Lu<sub>2</sub>CrTh<sub>3</sub>O<sub>12</sub> (space group P-42m) by r2SCAN => G-modulus 59 GPa, Young's modulus 158 GPa
NbAl5 (space group P-62c) by anisotropic Eliashberg theory in PBEsol => T<sub>c</sub> (aniso. Eliashberg) 6.8 K
NaBi<sub>3</sub>O<sub>6</sub> (space group R3) by r2SCANh => calculated energy band gap 1.82 eV
Mg<sub>2</sub>Pt<sub>3</sub>O<sub>8</sub> (space group P6<sub>3</sub>mc) by r2SCAN => enthalpy of formation -1.34 eV/atom
SrPt<sub>4</sub>As<sub>6</sub> (space group C2/c) by HSE06 => calculated energy band gap 0.44 eV
TaNbMoB<sub>6</sub> (space group P-6m2) by r2SCAN => enthalpy of formation -0.58 eV/atom
Hf<sub>2</sub>CN (space group R-3m) by r2SCAN, from the Fermi surface => ⟨ω<sub>p</sub>⟩ 6.87 eV
Li<sub>2</sub>Ca<sub>5</sub>MgSc<sub>4</sub>O<sub>11</sub> (space group R3m) by r2SCAN => atomic volume 12.8 Å³/atom
NaTaSe2 (space group P63/mmc), (0001) surface by r2SCAN+rVV10 => surface energy σ 0.78 J/m2
GaGeAs (space group P3m1) by r2SCAN+rVV10 => enthalpy of formation -0.28 eV/atom
ordered HgAs<sub>1.5</sub>P<sub>0.5</sub> (space group P2<sub>1</sub>), temperature: 300 by derived from AMSET without the carriers' screening of phonons (r2SCAN's bands fitted to HSE06's, with spin-orbit coupling), and from the phonons' Boltzmann equation (r2SCAN) => p-type zT_max at 600 K with κ<sub>lat</sub> extrapolated from 300 K 2.05
CdBe<sub>5</sub>Se<sub>6</sub> (space group P2<sub>1</sub>) by HSE06 => calculated energy band gap 3.78 eV
Mg<sub>2</sub>AsN<sub>3</sub> (space group Cmc2<sub>1</sub>), temperature: 300 by HSE06 => lattice part of the thermal conductivity parallel to c at room temperature (Boltzmann transport theory, HSE06 hybrid DFT) 51.22 W m⁻¹ K⁻¹
Ba<sub>3</sub>Be<sub>4</sub>Si<sub>4</sub>B<sub>4</sub>O<sub>21</sub> (space group Pmn2<sub>1</sub>) by r2SCAN => calculated energy band gap 7.04 eV
Y<sub>4</sub>RhH<sub>12</sub> (space group Im-3m) by r2SCAN => magnetic moment per atom 0.17 μ_B/atom
ScGaSi (space group Cmcm) by PBEsol => magnetic moment per atom 0.00 μ_B/atom